{"compound": "α-cristobalite SiO2(101) with 4.9 single Si-OH groups per nm²", "system": "reaction O-WCl4* + H2O → O-WCl3(OH)* + HCl (co-reactant's ligand exchange; following O-H* + WCl5 → O-WCl4* + HCl; the grafted W is bonded to one O and one OH of the surface), 1.63 nm² surface cell", "method": "r2SCAN+rVV10", "remark": "this method missed its lab check on barriers; the saddle may be that of another motion", "activation barrier (from the adsorbed state) [eV]": 1.11, "transition-state energy (relative to the separated reactants) [eV]": -0.24, "reverse barrier (from the adsorbed products) [eV]": 0.00, "overall barrier (largest rise from any state to a later one, desorption included) [eV]": 1.56}